Computed values

r²SCAN predicts that α-Al₂BaGe₂ (r2SCAN-optimized geometry with lattice parameters b < a < c) (remark: its Fermi surface is small, so slight doping could change this greatly) has a specific Sharvin conductance, (001) plane of 0.0150 ×10¹⁵ S/m², a specific Sharvin conductance, (100) plane of 0.0236 ×10¹⁵ S/m², a specific Sharvin conductance, (010) plane of 0.0390 ×10¹⁵ S/m², a specific Sharvin conductance, (110) plane of 0.0371 ×10¹⁵ S/m², a specific Sharvin conductance, (101) plane of 0.0210 ×10¹⁵ S/m² and a specific Sharvin conductance, (011) plane of 0.0369 ×10¹⁵ S/m². GGA-PBEsol gives orthorhombic hafnium cobalt arsenide HfCoAs [Pnma] (r2SCAN-optimized geometry with lattice parameters b < a < c) (remark: its Fermi surface is small, so slight doping could change this greatly) a specific Sharvin conductance, (001) plane of 0.0414 ×10¹⁵ S/m², a specific Sharvin conductance, (100) plane of 0.0351 ×10¹⁵ S/m², a specific Sharvin conductance, (010) plane of 0.0531 ×10¹⁵ S/m², a specific Sharvin conductance, (110) plane of 0.0496 ×10¹⁵ S/m², a specific Sharvin conductance, (101) plane of 0.0420 ×10¹⁵ S/m² and a specific Sharvin conductance, (011) plane of 0.0516 ×10¹⁵ S/m². LAK gives orthorhombic SrAu₂ intermetallic [Imma] (relaxed using the r2SCAN functional, a the shortest axis and c the longest) a specific Sharvin conductance, (111) plane of 0.387 ×10¹⁵ S/m². r2SCAN+SOC gives orthorhombic zirconium titanium oxide ZrTi₂O [Cmmm] (after r2SCAN structural relaxation, unit cell with c < a < b) a specific Sharvin conductance, (001) plane of 0.360 ×10¹⁵ S/m², a specific Sharvin conductance, (100) plane of 0.593 ×10¹⁵ S/m², a specific Sharvin conductance, (010) plane of 0.525 ×10¹⁵ S/m², a specific Sharvin conductance, (110) plane of 0.579 ×10¹⁵ S/m², a specific Sharvin conductance, (101) plane of 0.468 ×10¹⁵ S/m² and a specific Sharvin conductance, (011) plane of 0.398 ×10¹⁵ S/m². GGA-PBEsol predicts that tetragonal Y₂CoGa₈ intermetallic [P4/mmm] (at the r2SCAN equilibrium geometry) has a specific Sharvin conductance, (001) plane of 0.322 ×10¹⁵ S/m², a specific Sharvin conductance, (100) plane of 0.589 ×10¹⁵ S/m², a specific Sharvin conductance, (110) plane of 0.622 ×10¹⁵ S/m², a specific Sharvin conductance, (101) plane of 0.570 ×10¹⁵ S/m² and a specific Sharvin conductance, (111) plane of 0.605 ×10¹⁵ S/m². r²SCAN gives orthorhombic hafnium antimonide HfSb₂ [Pnnm] (after r2SCAN structural relaxation, unit cell with c < a < b) a specific Sharvin conductance, (111) plane of 0.0908 ×10¹⁵ S/m². HSE predicts that bcc Nb (at the r2SCAN equilibrium geometry) has a specific Sharvin conductance, (001) plane of 1.90 ×10¹⁵ S/m², a specific Sharvin conductance, (110) plane of 1.83 ×10¹⁵ S/m² and a specific Sharvin conductance, (111) plane of 1.84 ×10¹⁵ S/m². GGA-PBEsol predicts that tetragonal ScAg₂ intermetallic [I4/mmm] (at the r2SCAN equilibrium geometry) has a specific Sharvin conductance, (001) plane of 0.429 ×10¹⁵ S/m², a specific Sharvin conductance, (100) plane of 0.446 ×10¹⁵ S/m², a specific Sharvin conductance, (110) plane of 0.486 ×10¹⁵ S/m², a specific Sharvin conductance, (101) plane of 0.461 ×10¹⁵ S/m² and a specific Sharvin conductance, (111) plane of 0.480 ×10¹⁵ S/m². LAK predicts that NiSi [Pmmn] (r2SCAN structure, axes a < b < c) has a specific Sharvin conductance, (001) plane of 0.585 ×10¹⁵ S/m², a specific Sharvin conductance, (100) plane of 0.497 ×10¹⁵ S/m², a specific Sharvin conductance, (010) plane of 0.474 ×10¹⁵ S/m², a specific Sharvin conductance, (110) plane of 0.490 ×10¹⁵ S/m², a specific Sharvin conductance, (101) plane of 0.559 ×10¹⁵ S/m² and a specific Sharvin conductance, (011) plane of 0.537 ×10¹⁵ S/m². LAK predicts that orthorhombic molybdenum rhodium phosphide MoRhP [Pnma] (r2SCAN-optimized geometry with lattice parameters b < a < c) has a specific Sharvin conductance, (111) plane of 0.292 ×10¹⁵ S/m². HSE predicts that B20 RhGe (at the r2SCAN equilibrium geometry) has a specific Sharvin conductance, (001) plane of 0.0947 ×10¹⁵ S/m², a specific Sharvin conductance, (110) plane of 0.0934 ×10¹⁵ S/m² and a specific Sharvin conductance, (111) plane of 0.0941 ×10¹⁵ S/m². r2SCAN+SOC gives tetragonal SrHg₂In₂ intermetallic [I4/mmm] (at the r2SCAN equilibrium geometry) a specific Sharvin conductance, (001) plane of 0.333 ×10¹⁵ S/m², a specific Sharvin conductance, (100) plane of 0.516 ×10¹⁵ S/m², a specific Sharvin conductance, (110) plane of 0.497 ×10¹⁵ S/m², a specific Sharvin conductance, (101) plane of 0.507 ×10¹⁵ S/m² and a specific Sharvin conductance, (111) plane of 0.492 ×10¹⁵ S/m².